RPBE run on Mn_Al substitution at the Σ3 (112)[1-10] STGB in CsCl-type RuAl, areal solute density 1.15 atoms/nm² (remark: not checked against measurements) finished: most-stable-site segregation energy, bulk RuAl same-site reference, negative when bound = -0.12 eV